First-principles data

1. amorphous Si<sub>44</sub>N<sub>62</sub>H<sub>26</sub> (a model of SiN:H at 20 at.% H concentration), one CH4 molecule, at one cell's bottleneck, in a ring of 6 Si and 6 N atoms, centred 1.58 Å from the nearest atom of the undisturbed glass, closest contact H to H 1.75 Å, at the transition state: r²SCAN+rVV10 (remark: the glass is a bond-switching model) harmonic wavenumber of the guest with the glass held still (7th highest mode) 1360 cm-1, harmonic wavenumber of the guest with the glass held still (8th highest mode) 1290 cm-1, harmonic wavenumber of the guest with the glass held still (9th highest mode) 1160 cm-1, harmonic wavenumber of the guest with the glass held still (10th highest mode) 800 cm-1, harmonic wavenumber of the guest with the glass held still (11th highest mode) 710 cm-1, harmonic wavenumber of the guest with the glass held still (12th highest mode) 560 cm-1
2. SiOCN (amorphous, 11 at% H, model formula Si<sub>40</sub>O<sub>40</sub>N<sub>18</sub>C<sub>10</sub>H<sub>14</sub>), one CO2 molecule, at one cell's lowest site, centred 2.89 Å from the nearest atom of the undisturbed glass, closest contact O to H 2.57 Å, at rest: r²SCAN+rVV10 (remark: the glass is a bond-switching model; for the intact gas, which may also react with the glass) harmonic wavenumber of the guest with the glass held still (7th highest mode) 70 cm-1, harmonic wavenumber of the guest with the glass held still (8th highest mode) 60 cm-1, harmonic wavenumber of the guest with the glass held still (9th highest mode) 50 cm-1
3. hydrogenated amorphous silicon, with 10% H (modelled as H12Si108), one NH3 molecule, at one cell's lowest site, centred 1.62 Å from the nearest atom of the undisturbed glass, closest contact N to Si 1.90 Å, at rest: r²SCAN+rVV10 (remark: a learned potential made the glass; bonds of the glass change) harmonic wavenumber of the guest with the glass held still (7th highest mode) 800 cm-1, harmonic wavenumber of the guest with the glass held still (8th highest mode) 780 cm-1, harmonic wavenumber of the guest with the glass held still (9th highest mode) 470 cm-1, harmonic wavenumber of the guest with the glass held still (10th highest mode) 190 cm-1, harmonic wavenumber of the guest with the glass held still (11th highest mode) 180 cm-1, harmonic wavenumber of the guest with the glass held still (12th highest mode) 150 cm-1
4. borophosphosilicate glass (BPSG) with 3 B and 2 P atoms per 14 Si atoms (Si<sub>28</sub>B<sub>6</sub>P<sub>4</sub>O<sub>75</sub> cell), one H2O molecule, at one cell's lowest site, centred 1.93 Å from the nearest atom of the undisturbed glass, closest contact H to O 1.44 Å, at rest: r²SCAN+rVV10 (remark: the glass is a bond-switching model) harmonic wavenumber of the guest with the glass held still (7th highest mode) 600 cm-1, harmonic wavenumber of the guest with the glass held still (8th highest mode) 420 cm-1, harmonic wavenumber of the guest with the glass held still (9th highest mode) 380 cm-1
5. amorphous Si<sub>2</sub>N<sub>2</sub>O network, one He atom, at one cell's lowest site, centred 2.58 Å from the nearest atom of the undisturbed glass, closest contact He to O 2.60 Å, at rest: r²SCAN+rVV10 (remark: a learned potential made the glass) harmonic wavenumber of the guest with the glass held still (highest mode) 250 cm-1, harmonic wavenumber of the guest with the glass held still (2nd highest mode) 200 cm-1, harmonic wavenumber of the guest with the glass held still (3rd highest mode) 150 cm-1
6. OSG network (SiCOH) of composition Si<sub>32</sub>C<sub>16</sub>O<sub>48</sub>H<sub>32</sub> whose bridging units are 25% CH<sub>2</sub>, one H2 molecule, at one cell's bottleneck, in a ring of 8 Si, 2 C and 6 O atoms, centred 1.54 Å from the nearest atom of the undisturbed glass, closest contact H to H 2.17 Å, at the transition state: r²SCAN+rVV10 (remark: the glass is a bond-switching model; the top is approximate, as no saddle converged) harmonic wavenumber of the guest with the glass held still (highest mode) 4430 cm-1, harmonic wavenumber of the guest with the glass held still (2nd highest mode) 560 cm-1, harmonic wavenumber of the guest with the glass held still (3rd highest mode) 330 cm-1, harmonic wavenumber of the guest with the glass held still (4th highest mode) 300 cm-1, harmonic wavenumber of the guest with the glass held still (5th highest mode) 190 cm-1
7. Si<sub>30</sub>C<sub>10</sub>O<sub>55</sub>H<sub>30</sub> model of organosilicate glass (SiCOH) with a methyl-to-silicon ratio of 1:3, one NO molecule, at one cell's bottleneck, centred 1.66 Å from the nearest atom of the undisturbed glass, closest contact N to H 2.18 Å, at the transition state: r²SCAN+rVV10 (remark: the glass is a bond-switching model; the search can miss sites where the gas takes an electron or reacts; the barrier is only a lower bound for its path; the top is approximate, as no saddle converged) harmonic wavenumber of the guest with the glass held still (highest mode) 1970 cm-1, harmonic wavenumber of the guest with the glass held still (2nd highest mode) 200 cm-1, harmonic wavenumber of the guest with the glass held still (3rd highest mode) 170 cm-1, harmonic wavenumber of the guest with the glass held still (4th highest mode) 160 cm-1, harmonic wavenumber of the guest with the glass held still (5th highest mode) 120 cm-1
8. amorphous HfSiO<sub>4</sub> network, one H2O molecule, at one cell's bottleneck, in a ring of 2 Hf, 5 Si and 7 O atoms, centred 1.46 Å from the nearest atom of the undisturbed glass, closest contact H to O 1.60 Å, at the transition state: r²SCAN+rVV10 (remark: a learned potential made the glass; for the intact gas, which may also react with the glass; a lower path may be missing) harmonic wavenumber of the guest with the glass held still (highest mode) 3740 cm-1, harmonic wavenumber of the guest with the glass held still (2nd highest mode) 3310 cm-1, harmonic wavenumber of the guest with the glass held still (3rd highest mode) 1640 cm-1, harmonic wavenumber of the guest with the glass held still (4th highest mode) 980 cm-1, harmonic wavenumber of the guest with the glass held still (5th highest mode) 690 cm-1, harmonic wavenumber of the guest with the glass held still (6th highest mode) 450 cm-1
9. porous organosilica glass (SiCOH) with Me/Si = 2/3 (simulation cell: Si<sub>27</sub>C<sub>18</sub>O<sub>45</sub>H<sub>54</sub>), one Kr atom, at one cell's bottleneck, centred 2.49 Å from the nearest atom of the undisturbed glass, closest contact Kr to H 2.95 Å, at the transition state: r²SCAN+rVV10 (remark: the glass is a bond-switching model) harmonic wavenumber of the guest with the glass held still (highest mode) 80 cm-1, harmonic wavenumber of the guest with the glass held still (2nd highest mode) 40 cm-1
10. hydrogenated amorphous silicon carbide (SiC:H) with 42% H (modelled as Si40C44H60), one CH4 molecule, at one cell's lowest site, centred 1.65 Å from the nearest atom of the undisturbed glass, closest contact H to H 1.92 Å, at rest: r²SCAN+rVV10 (remark: the glass is a bond-switching model) harmonic wavenumber of the guest with the glass held still (13th highest mode) 250 cm-1, harmonic wavenumber of the guest with the glass held still (14th highest mode) 210 cm-1, harmonic wavenumber of the guest with the glass held still (15th highest mode) 200 cm-1
11. regular-density glassy SiO<sub>2</sub> (structure created by bond switching), one NH3 molecule, at one cell's bottleneck, in a ring of 7 Si and 7 O atoms, centred 2.33 Å from the nearest atom of the undisturbed glass, closest contact H to O 1.99 Å, at the transition state: r²SCAN+rVV10 (remark: the glass is a bond-switching model) harmonic wavenumber of the guest with the glass held still (7th highest mode) 490 cm-1, harmonic wavenumber of the guest with the glass held still (8th highest mode) 360 cm-1, harmonic wavenumber of the guest with the glass held still (9th highest mode) 290 cm-1, harmonic wavenumber of the guest with the glass held still (10th highest mode) 280 cm-1, harmonic wavenumber of the guest with the glass held still (11th highest mode) 200 cm-1
12. amorphous fluorinated silicon oxide (SiOF) with 7 at.% fluorine (simulation cell Si<sub>36</sub>F<sub>8</sub>O<sub>68</sub>), one HCl molecule, at one cell's bottleneck, centred 2.53 Å from the nearest atom of the undisturbed glass, closest contact H to F 1.75 Å, at the transition state: r²SCAN+rVV10 (remark: the glass is a bond-switching model) harmonic wavenumber of the guest with the glass held still (highest mode) 2850 cm-1, harmonic wavenumber of the guest with the glass held still (2nd highest mode) 410 cm-1, harmonic wavenumber of the guest with the glass held still (3rd highest mode) 290 cm-1, harmonic wavenumber of the guest with the glass held still (4th highest mode) 200 cm-1, harmonic wavenumber of the guest with the glass held still (5th highest mode) 150 cm-1
13. hydrogenated amorphous silicon carbonitride (SiCN:H) with 21% H (modelled as Si46N32C26H28), one Xe atom, at one cell's bottleneck, in a ring of 10 Si, 5 C and 5 N atoms, centred 1.66 Å from the nearest atom of the undisturbed glass, closest contact Xe to H 2.37 Å, at the transition state: r²SCAN+rVV10 (remark: the glass is a bond-switching model; counted from a lower form of the glass) harmonic wavenumber of the guest with the glass held still (highest mode) 180 cm-1, harmonic wavenumber of the guest with the glass held still (2nd highest mode) 140 cm-1
14. amorphous Si<sub>4</sub>O<sub>5</sub>N<sub>2</sub> network, one NH3 molecule, at one cell's lowest site, centred 2.17 Å from the nearest atom of the undisturbed glass, closest contact N to Si 1.98 Å, at rest: r²SCAN+rVV10 (remark: a learned potential made the glass) harmonic wavenumber of the guest with the glass held still (7th highest mode) 890 cm-1, harmonic wavenumber of the guest with the glass held still (8th highest mode) 840 cm-1, harmonic wavenumber of the guest with the glass held still (9th highest mode) 430 cm-1, harmonic wavenumber of the guest with the glass held still (10th highest mode) 330 cm-1, harmonic wavenumber of the guest with the glass held still (11th highest mode) 270 cm-1, harmonic wavenumber of the guest with the glass held still (12th highest mode) 190 cm-1
15. hydrogenated amorphous carbon (a-C:H, 36 at.% H, C<sub>96</sub>H<sub>54</sub> cell), one Xe atom, at one cell's bottleneck, centred 1.63 Å from the nearest atom of the undisturbed glass, closest contact Xe to H 2.22 Å, at the transition state: r²SCAN+rVV10 (remark: the glass is a bond-switching model) harmonic wavenumber of the guest with the glass held still (highest mode) 200 cm-1, harmonic wavenumber of the guest with the glass held still (2nd highest mode) 110 cm-1
16. amorphous TiO<sub>2</sub> network, one Ne atom, at one cell's lowest site, centred 2.33 Å from the nearest atom of the undisturbed glass, closest contact Ne to O 2.44 Å, at rest: r²SCAN+rVV10 (remark: a learned potential made the glass) harmonic wavenumber of the guest with the glass held still (highest mode) 240 cm-1, harmonic wavenumber of the guest with the glass held still (2nd highest mode) 150 cm-1, harmonic wavenumber of the guest with the glass held still (3rd highest mode) 120 cm-1
17. amorphous La<sub>2</sub>O<sub>3</sub> network, one H2O molecule, at one cell's lowest site, centred 2.64 Å from the nearest atom of the undisturbed glass, closest contact H to O 1.54 Å, at rest: r²SCAN+rVV10 (remark: a learned potential made the glass; for the intact gas, which may also react with the glass; a structure isn't fully relaxed) harmonic wavenumber of the guest with the glass held still (7th highest mode) 300 cm-1, harmonic wavenumber of the guest with the glass held still (8th highest mode) 250 cm-1, harmonic wavenumber of the guest with the glass held still (9th highest mode) 230 cm-1
18. amorphous Si3N4, one H2 molecule, at one cell's lowest site, centred 2.68 Å from the nearest atom of the undisturbed glass, closest contact H to N 2.50 Å, at rest: r²SCAN+rVV10 (remark: a learned potential made the glass; for the intact gas, which may also react with the glass) harmonic wavenumber of the guest with the glass held still (highest mode) 4340 cm-1, harmonic wavenumber of the guest with the glass held still (2nd highest mode) 520 cm-1, harmonic wavenumber of the guest with the glass held still (3rd highest mode) 490 cm-1, harmonic wavenumber of the guest with the glass held still (4th highest mode) 420 cm-1, harmonic wavenumber of the guest with the glass held still (5th highest mode) 390 cm-1, harmonic wavenumber of the guest with the glass held still (6th highest mode) 370 cm-1
19. amorphous SiO<sub>2</sub> (OH/Si = 1/6, modeled as Si<sub>36</sub>O<sub>75</sub>H<sub>6</sub>), one Ne atom, at one cell's lowest site, centred 2.92 Å from the nearest atom of the undisturbed glass, closest contact Ne to O 2.94 Å, at rest: r²SCAN+rVV10 (remark: the glass is a bond-switching model) harmonic wavenumber of the guest with the glass held still (highest mode) 90 cm-1, harmonic wavenumber of the guest with the glass held still (2nd highest mode) 60 cm-1, harmonic wavenumber of the guest with the glass held still (3rd highest mode) 50 cm-1
20. amorphous Al<sub>2</sub>SiO<sub>5</sub> network, one Ar atom, at one cell's lowest site, centred 2.48 Å from the nearest atom of the undisturbed glass, closest contact Ar to O 2.80 Å, at rest: r²SCAN+rVV10 (remark: a learned potential made the glass; bonds of the glass change; counted from a lower form of the glass) harmonic wavenumber of the guest with the glass held still (highest mode) 210 cm-1, harmonic wavenumber of the guest with the glass held still (2nd highest mode) 140 cm-1, harmonic wavenumber of the guest with the glass held still (3rd highest mode) 100 cm-1
21. amorphous SiBCN with 8% H (modelled as Si28B24N54C8H10), one NH3 molecule, at one cell's bottleneck, centred 1.47 Å from the nearest atom of the undisturbed glass, closest contact H to N 1.93 Å, at the transition state: r²SCAN+rVV10 (remark: the glass is a bond-switching model; for the intact gas, which may also react with the glass; the gas only turns or shifts at the saddle; counted from a lower form of the glass; a lower path may be missing) harmonic wavenumber of the guest with the glass held still (highest mode) 3670 cm-1, harmonic wavenumber of the guest with the glass held still (2nd highest mode) 3590 cm-1, harmonic wavenumber of the guest with the glass held still (3rd highest mode) 3470 cm-1, harmonic wavenumber of the guest with the glass held still (4th highest mode) 1650 cm-1, harmonic wavenumber of the guest with the glass held still (5th highest mode) 1570 cm-1, harmonic wavenumber of the guest with the glass held still (6th highest mode) 1240 cm-1
22. sp²-bonded amorphous BN, one NH3 molecule, at one cell's lowest site, centred 2.39 Å from the nearest atom of the undisturbed glass, closest contact N to B 1.55 Å, at rest: r²SCAN+rVV10 (remark: the glass is a bond-switching model; bonds of the glass change; for the intact gas, which may also react with the glass; counted from a lower form of the glass) harmonic wavenumber of the guest with the glass held still (7th highest mode) 990 cm-1, harmonic wavenumber of the guest with the glass held still (8th highest mode) 920 cm-1, harmonic wavenumber of the guest with the glass held still (9th highest mode) 610 cm-1, harmonic wavenumber of the guest with the glass held still (10th highest mode) 470 cm-1, harmonic wavenumber of the guest with the glass held still (11th highest mode) 300 cm-1, harmonic wavenumber of the guest with the glass held still (12th highest mode) 300 cm-1
23. H-free amorphous silicon oxycarbide with 9 at.% C (Si<sub>42</sub>C<sub>10</sub>O<sub>64</sub> model), one NO molecule, at one cell's lowest site, centred 3.09 Å from the nearest atom of the undisturbed glass, closest contact N to O 2.87 Å, at rest: r²SCAN+rVV10 (remark: the glass is a bond-switching model; the search can miss sites where the gas takes an electron or reacts) harmonic wavenumber of the guest with the glass held still (highest mode) 1990 cm-1, harmonic wavenumber of the guest with the glass held still (2nd highest mode) 130 cm-1, harmonic wavenumber of the guest with the glass held still (3rd highest mode) 100 cm-1, harmonic wavenumber of the guest with the glass held still (4th highest mode) 70 cm-1, harmonic wavenumber of the guest with the glass held still (5th highest mode) 60 cm-1, harmonic wavenumber of the guest with the glass held still (6th highest mode) 30 cm-1
24. amorphous AlN network, one Ne atom, at one cell's bottleneck, in a ring of 5 Al and 5 N atoms, centred 1.32 Å from the nearest atom of the undisturbed glass, closest contact Ne to N 2.22 Å, at the transition state: r²SCAN+rVV10 (remark: a learned potential made the glass; bonds of the glass change) harmonic wavenumber of the guest with the glass held still (highest mode) 450 cm-1, harmonic wavenumber of the guest with the glass held still (2nd highest mode) 260 cm-1